Calculated properties

Ca5AuGa2 (I4/mcm) was studied in DFT-r2SCAN, where its principal component of the electric field gradient at the gold site equals -8.30 ×10²¹ V/m², its EFG asymmetry (Au) equals 0.00, its absolute value of the nuclear quadrupole coupling constant of gold equals 110 MHz and its frequency of the uppermost Au NQR line equals 54.9 MHz.

Within DFT-r2SCAN, Y2Pd3AuSi4 (P-4m2) is found to have a principal component of the electric field gradient at the gold site of -7.38 ×10²¹ V/m², an EFG asymmetry (Au) of 0.00, an absolute value of the nuclear quadrupole coupling constant of gold of 97.6 MHz and a frequency of the uppermost Au NQR line of 48.8 MHz.

Within DFT-r2SCAN, Fe$_{5}$Pt (Cmmm) is found to have a principal component of the electric field gradient at the platinum site of 12.5 ×10²¹ V/m² and an EFG asymmetry (Pt) of 0.22.

LaPtIn$_{4}$ (Cmcm) was studied in DFT-r2SCAN, where its principal component of the electric field gradient at the platinum site equals 5.63 ×10²¹ V/m² and its EFG asymmetry (Pt) equals 0.14.